- a-InGaZnO$_{4}$ (low density, 5.24 g/cc), In atom (bonded to 5 O; to 6 O without the defect; 2.32 Å from the defect) at an O vacancy holding one H (charge +1; as H on metal; the missing O was bonded to 2 In and 1 Ga; nearest metals Ga at 1.8 Å, In at 2.3 Å, In at 2.4 Å, Ga at 3.3 Å and In at 3.4 Å): LAK on r²SCAN geometries (remark: such values missed their lab check, which had only other elements; a learned potential made the glass) ¹¹⁵In C_Q -186 MHz